Simulation summary

diamond cubic Si, Mo_Si / r2SCAN meta-GGA / distance from the Mo atom to its nearest neighbour, Si (charge 0) 2.44 Å / displacement of the Mo atom from the lattice site (charge 0) 0.15 Å / distance from the Mo atom to its nearest neighbour, Si (charge -1) 2.39 Å / displacement of the Mo atom from the lattice site (charge -1) 0.10 Å
ordered Ge0.25Si0.75 (P-4m2), Mo_Si, an ordered alloy, on the 1c site with 4 Si neighbours at a mean 2.36 Å / DD-RSH-CAM / distance from the Mo atom to its nearest neighbour, Si (charge 0) 2.43 Å / displacement of the Mo atom from the lattice site (charge 0) 0.06 Å / distance from the Mo atom to its nearest neighbour, Si (charge -1) 2.39 Å / displacement of the Mo atom from the lattice site (charge -1) 0.06 Å